DFT results

At the r2SCAN+rVV10 with dielectric-dependent hybrid r2SCAN band edges level, I-42d AgInTe2(110) on I-42d AgGaTe2(110) (remark: not checked against measurements) shows a VBO (film − the substrate) of -0.01 eV and a CBO (film − the substrate) of -0.24 eV.